| Crystal | Symmetry | System | Functional | Remark | Result |
|---|---|---|---|---|---|
| InGa4N5 | Cm, monoclinic | - | PBEsol | - | mean electron mass 0.12 m_e |
| ZnPbTe2 | P4/mmm, tetragonal | - | r2SCAN | - | density of states within about 0.2 eV of the Fermi level 0.266 states/eV per atom; mean Fermi velocity 5.603 10⁵ m/s |
| LiLaPd | P-62m, hexagonal | at the lattice parameters of MgLaPd | WC | - | density of states within about 0.2 eV of the Fermi level 0.635 states/eV per atom |
| Fe2Pd3Ni3 | Pm, monoclinic | (001) in-plane biaxial strain of +0.75% | AM05 | - | net moment 1.0 μB/atom |
| MgZnSe2 | P4/mmm, tetragonal | - | r2SCAN | - | density 5.230 g/cm³; mean distance to the nearest neighbour 2.697 Å; lattice constant a 3.815 Å; lattice constant c 5.403 Å; mean distance from the Zn site to its 6 nearest neighbours 2.699 Å |
| Y5P | R-3m, rhombohedral | - | LDA | doubtful: it includes the strain energy of another functional's geometry | energy of formation -0.4 eV/atom |
| ScHf2TiC4 | P2/m, monoclinic | - | r2SCAN | - | mean distance from the Ti site to its 6 nearest neighbours 2.253 Å |
| In2Ga2Al3P7 | R3m, rhombohedral | - | PBEsol | - | calculated band gap 1.0 eV |
| CdHg4STe4 | Imm2, orthorhombic | - | PBEsol+D3(BJ) | doubtful: it includes the strain energy of another functional's geometry | energy of formation -0.1 eV/atom |
| RbZnCO3F | P-6m2 | - | r2SCAN | - | volume 13 Å³/atom |
| Ba2PbGeO6 | P4/mmm, tetragonal | - | PBEsol | - | density of states within about 0.2 eV of the Fermi level 0.324 states/eV per atom |
| Al5P2AsSb2 | Imm2, orthorhombic | pressure: 1.5 GPa | HSE06 | - | volume 24 Å³/atom |
| Y2Cu2Se | P-6m2 | on the lattice of Y2Cu2Te | HSE06 | - | calculated band gap 0.0 eV |
| InBr3 | - | two-dimensional structure | HSE06 | - | ionization energy 8.2 eV |
| Al7Sb5As2 | R3m | -2% biaxial strain in the (0001) plane | HSE06 | - | calculated smallest direct gap 1.279 eV |
| Sr2AuAsO6 | C2/m, monoclinic | (010) in-plane biaxial strain of -0.75% | HSE06 | - | calculated smallest direct gap 3.273 eV; hole mass (harmonic mean over directions) 2.862 m_e; energy relative to the unstrained cell 1.216 meV/atom; mean in-plane stress, positive in tension -1.726 GPa |